{"compound": "Co1 Mn1 Ni2 Pd2 Pt2", "space_group": "Pmmm, no. 47", "system": "1 + 1 superlattice", "method": "PET-OMat-S (machine-learned potential)", "atomic volume [Å³ per atom]": 13.6}
{"compound": "Ba1 O6 Sn1 Sr1 Zr1", "space_group": "P4/mmm, no. 123", "system": "2 + 2 superlattice", "method": "rigid-ion Morse (force field)", "atomic volume [Å³ per atom]": 14.2}
{"compound": "Hf2S2TeSe", "space_group": "P3m1", "system": "1 + 1 superlattice", "method": "PBE+D3(BJ)", "density of states N(E) averaged over approximately EF ± 0.4 eV [states/eV per atom]": 0.174}
{"compound": "NiWNb2Mo4", "space_group": "P4/mmm", "system": "1 + 1 superlattice", "method": "PBE", "atomic volume [Å³ per atom]": 15.9}